DFT results

[TASK] orthorhombic MgB₄ in Pnma, substitutional chromium impurity at the magnesium site (CrMg), 1-in-8 replacement (remark: doubtful: the moment doesn't fit the electron count, so bands are partly filled on this k-mesh): net spin moment of the cell = 4.224 μB, largest spin moment on one atom = 3.956 μB
[HSE06 hybrid DFT] trigonal Sc₆PdSi₂ in P31m, neutral palladium-on-scandium antisite defect (PdSc) (4-fold site), 27-atom supercell, referenced to the pure elements (remark: doubtful: it includes the strain energy of another functional's geometry): formation energy = -1.56 eV
[r2SCAN meta-GGA] infinite-layer LaNiO₂, substitutional carbon impurity at the oxygen site (CO), 1-in-16 replacement (remark: doubtful): lattice constant a = 3.942 Å, lattice constant c = 3.401 Å, mean distance from the doped site to its 2 nearest neighbours = 1.851 Å, change in volume per atom = 0.564 %
[r²SCAN+rVV10+SOC] tetragonal Tl₂CdGeSe₄ in I4̄2m, (001) surface, 16.7 Å thick: surface energy = 0.91 J/m2
[WC] tetragonal ordered Ga₀.₈Al₀.₂Sb in I4̄, (100) surface, 9.7 Å thick: electron affinity = 4.07 eV
[PBEsol+DMFT] tetragonal CaRh₂Si₂ in I4/mmm: largest lasting moment of a d shell in the paramagnet = 0.031 μB, largest instantaneous moment of a d shell = 1.139 μB, mass enhancement of the quasiparticles = 1.041
[DFT-LDA] Au8CuGe2 in C2/m, (010) surface, 16.0 Å film: density of states within about 0.2 eV of the Fermi level = 0.276 states/eV per atom
[r2SCAN meta-GGA] corundum-type V₂O₃ in R3̄c: density of states within about 0.4 eV of the Fermi level = 0.484 states/eV per atom, spin polarisation near the Fermi level = 99.31 %, largest spin moment on one atom = 1.903 μB [experimental value: ordered moment 1.2 μB (for V)]
[HSE06 hybrid DFT] orthorhombic Sc₂Cu₂Sn in Cmmm, (110) surface, 15.8 Å thick: density of states within about 0.2 eV of the Fermi level = 0.572 states/eV per atom
[PET-OMat-S (machine-learned potential)] orthorhombic NbCo₅PtAl in Amm2: volume = 12.5 Å³/atom
[DFT-LDA] monoclinic Ru₂Co₃ in C2/m, (100) surface, 7.2 Å thick: density of states within about 0.2 eV of the Fermi level = 1.969 states/eV per atom, spin polarisation near the Fermi level = -8.31 %, largest spin moment on one atom = 1.346 μB
[DFT (PBEsol)] Tl6SI4 in P4/mnc, neutral I vacancy, 44-atom cell: calculated widest gap near the Fermi level = 1.250 eV, calculated gap between filled and empty levels = 0.000 eV [experimental value: undoped Tl6SI4 (P4/mnc): band gap 2.04 eV]